First-principles data

When an In atom (bonded to 6 O at 2.11 to 2.44 Å) in amorphous indium-zinc oxide (5:1 In:Zn) (melt-quench model no. 4, without defects) is calculated with r2SCAN with semicore states (remark: such values missed their lab check, which had only other elements; a learned potential made the glass), the C_Q(¹¹⁵In) is 185 MHz.

When an In atom (bonded to 6 O; 2.23 Å from the defect) at an O vacancy with two H 4.3 Å away (charge 0; as two H on metals; the missing O was bonded to 4 In; the metals nearest to the vacant site are In at 2.2 Å, In at 2.7 Å, In at 2.7 Å, In at 2.9 Å and Zn at 3.0 Å) in amorphous indium-zinc oxide (1:2 In:Zn) is calculated with DFT (r2SCAN) (remark: such values missed their lab check, which had only other elements; a learned potential made the glass; includes a lasting rearrangement of the glass), the C_Q(¹¹⁵In) is -145 MHz and the quadrupole asymmetry parameter η is 0.76.